Simulation summary

DFT (r2SCAN) gives the (100) facet of Zn3SSeTe (Imm2, #44) (8.1-Å-thick slab) an E_surf of 0.4 J m⁻².

HISS predicts that the (10-11) surface of YAgSSe (R-3m) (11.2 Å film) (remark: doubtful: it includes the strain energy of another functional's geometry) has an E_surf of 0.9 J m⁻².

hybrid DFT (HSE06) predicts that the (100) facet of Ti2NbZn (I4/mmm, #139) (3.9-Å-thick slab) (remark: doubtful: it includes the strain energy of another functional's geometry) has an E_surf of 1.8 J m⁻².

PBEsol+SOC gives the (100) facet of CoPtPdNi (I-4m2, #119) (5.6-Å-thick slab) an E_surf of 2.3 J m⁻².